Calculations on a neutral oxygen vacancy defect (next to 1 Al and 1 Cu) in Cu3In2AlO6 (C2/m) (cell size N_atoms = 36) with DFT-PBE yield a largest displacement of a host atom of 0.365 Å.